First-principles data

Formula & System & Theory & Remark & Result \\
\hline
clean ruthenium (0001) surface & reaction [CO2]H* + RuO4 → [CO2]ORuO2(OH)* at a full inhibitor layer of HCOOH (bound by HCOOH → CHO2* + ½ H2; 7.6 per nm²), 10 Pa gas pressure, 1.57 nm² cell & transition-state theory on optB88-vdW//r2SCAN+rVV10 & not checked against measurements; with estimated vibrations & log10 of net reaction events per site per second at 150 °C, disregarding competing reactions -0.3; log10 of net reaction events per site per second at 250 °C, disregarding competing reactions 0.7; log10 of net reaction events per site per second at 350 °C, disregarding competing reactions 0.6 \\
cyclo[C(CHCH3)CHCHCHCH]* → cyclo[C(CHCH2)CHCHCHCH]* + H* on CsCl-type RuSi(110) with mixed Ru/Si termination & - & r2SCAN+rVV10//rev-vdW-DF2 & the same calculation in rev-vdW-DF2 missed its lab check & transition-state energy relative to the adsorbed reactant 0.86 eV; E_TS − E(gas-phase reactant) -0.99 eV \\
substitutional nitrogen impurity (N_O) in amorphous InGaZnO4 prepared by melt quenching at 270 K/ps & O site with initial bond lengths O–Ga = 1.87 and 1.92 Å, O–In = 2.18 Å, O–Zn = 2.22 Å & HISS & a learned potential made the glass; not checked against measurements, and a related check on crystals missed; a single hole may be bound too weakly; one site in one model; may include the glass's own relaxation & (+/0) CTL below the CBM 1.30 eV; (0/-) CTL below the CBM 1.34 eV; (+/0) CTL above the VBM 1.87 eV; (0/-) CTL above the VBM 1.84 eV \\
Si(111) with an overlayer of SiO2 & Si atom (bonded to 3 O at 1.61 to 1.65 Å and 1 Si at 2.45 Å; 1.2 Å from the defect's centre; 5.4 Å into the amorphous SiO2 from the interface) at an O vacancy (charge 0; 5.6 Å into the amorphous SiO2 from the interface) in a stack & HSE06 ΔSCF & atoms' shifts narrowly missed their lab check; one small model of the interface; the frozen core made Si's shifts 12% too large in test molecules; includes this model's interface dipole & Si 2p BE shift (zero at the mean line inside defect-free Si) 3.38 eV \\
interstitial N at the coincidence interface of tetragonal MoSi2(110) with bcc Ta(110) & one solute atom per 1.06 nm², matched at 3:7 surface cells, rotated by 24.7°, Ta strained by 1.4% and -3.1% & r2SCAN & not checked against measurements; an idealized interface, with no sites tried inside the Ta & lowest segregation energy relative to an interstitial site in bulk MoSi2 (negative = favored) -5.39 eV \\
bare (100)-oriented silicon surface with asymmetric dimers in a primitive (2×2) pattern & N atom (in N2, which has no bond to the surface; bonded to N; one of 2 alike) of reacted N2O (split into N2 (with no bond to the surface) and O (on Si)), surface concentration Γ = 0.85 nm⁻² & r2SCAN on r2SCAN+rVV10 geometries & other products may be lower; less sure, as electrons probably drifted into a level that the hole pulls down; a charge-transfer final state, so the main line may lie higher & Bader charge on core-ionised N, counting the hole's positive charge -0.58 e; Bader electrons gained by the adsorbate upon core-hole creation (overestimates the charge transfer) 0.69 \\
near-interface N_O plus H in an a-HfO2/a-InGaZn4O7 stack & depth in a-InGaZn4O7 = 6.7 Å, relative to interface 1 & TASK & one site in one model; the glass itself may hold the carrier; the passivant doesn't stay bonded at the defect; includes a wider rearrangement of the stack; its depth differs with its charge; the same calculation in HSE06 missed its lab check & E_t − E_v (+4/+3), a-InGaZn4O7 0.49 eV; E_t − E_v (+3/0), a-InGaZn4O7 0.45 eV \\
a free-standing (100) film of 7 cation layers cut from polar orthorhombic (Pca21) HfO2 & polar axis c, bare & HSE06 on r2SCAN+rVV10 geometries & this method missed its lab check; the k-mesh can miss a band edge & ionization energy (IE) from the bulk VBM to the mean vacuum level of the two faces 8.80 eV \\
baddeleyite (ZrO2) & point defect C_i, charge -1, spin 1/2, about C1 symmetry, nucleus: Zr with 7 O at 2.05 to 2.34 Å and 1 C at 2.47 Å, 2.47 Å from the atom with the most spin & r2SCAN on HSE06 geometries & this charge is never the stable one & e²qQ/h (⁹¹Zr) -27.1 MHz; atomic spin population (Voronoi partitioning) 0.104 electrons \\
the gas-phase ion-pair formation e⁻ + Ir(PF3)2 → Ir(PF3)⁺ + PF3⁻ + e⁻ & - & PBE0-D3(BJ)//ωB97X-D3(BJ) & not checked against measurements; includes a large, rough spin-orbit shift & thermodynamic threshold energy at 0 K 10.08 eV \\
c-C(CHCH3)CHCHCHCH/Mo(110) & - & RPBE//rev-vdW-DF2 & the same calculation in rev-vdW-DF2 missed its lab check & E_ads (negative if bound) -1.81 eV; formation energy w.r.t. CH4(g) + H2(g) 7.22 eV \\
an isolated pair of neutral K and Pt atoms & lowest electronic state found, relative to the separate atoms & scalar-relativistic LDA & not checked against measurements & interatomic potential energy U(r) at r = 0.3 Å 8487.9 eV; interatomic potential energy U(r) at r = 0.35 Å 5695.9 eV; interatomic potential energy U(r) at r = 0.4 Å 3930.5 eV; interatomic potential energy U(r) at r = 0.45 Å 2771.6 eV; interatomic potential energy U(r) at r = 0.5 Å 2002.7 eV; interatomic potential energy U(r) at r = 0.6 Å 1116.5 eV \\